Simulation summary

formula	symmetry	case	functional	remark	result
4H-NbSe2	-	scheme: MBD-FI, parts: layers	HSE06+MBD-FI (on r²SCAN+rVV10's structures)	-	HSE06+MBD-FI exfoliation energy 21.6 meV Å⁻²
CuNdS2	P2_1/c, #14	(11-1) surface	r²SCAN+rVV10	-	surface formation energy 0.72 J/m^2
HfTi3	P6_3/mmc, #194	-	PBEsol	-	density ρ 7.44 g/cm3; energy above the lowest-energy combination of other phases 33 meV/atom; DOS(E_F) 1.06 per eV per atom
Ge3Ni2Y3	Cmcm, #63	-	r2SCAN	-	theoretical energy gap 0.00 eV
C2H6N4S2	C2/c, #15	-	G0W0@r²SCAN, before the exciton	-	theoretical G0W0 band gap without excitonic effects 6.01 eV
Al2Se6Zn3	C2, #5	-	r²SCAN+rVV10	-	⟨γ⟩_Wulff 0.67 J/m^2; Wulff area fraction of the main facet family 18 %; particle elongation (Gibbs–Wulff construction) 1.09
LaNiSb2	P4/nmm, #129	-	r²SCAN+rVV10	-	total magnetic moment per atom 0.00 μB/atom
Al9Tb2Ti	P4/mmm, #123	-	r2SCAN	4f moments left out	total magnetic moment per atom 0.00 μB/atom
Cu2PdGa	P4/mmm	-	r²SCAN+rVV10	-	density ρ 9.80 g/cm3; energy above the lowest-energy combination of other phases 41 meV/atom; E_coh per atom 4.23 eV/atom; DOS(E_F) 0.43 per eV per atom
Ag2MgSiTe4	I-4	(110) surface	r2SCAN	-	surface formation energy 0.41 J/m^2
WRh5	Cmmm	-	r2SCAN	-	B_0 290 GPa
GaInO3 II	-	face: (1 1 0)	a search for surface states (r²SCAN+rVV10)	-	theoretical portion of the bandgap spanned by surface states 0.27 eV; theoretical intrusion of filled surface bands into the bulk gap 0.00 eV; theoretical band gap narrowing due to unoccupied surface states 0.27 eV
HfAsS	Immm	(011) surface	r²SCAN+rVV10	-	vacuum work function 4.91 eV
KP2Ru2	I4/mmm, #139	-	r²SCAN+rVV10	-	volume 19.7 Å³/atom
HfNi6Si4	P-6m2, #187	-	r2SCAN	-	formation energy per atom -0.64 eV/atom
CaCu3V4O12	Im-3	(321) surface	r2SCAN	-	surface formation energy 1.06 J/m^2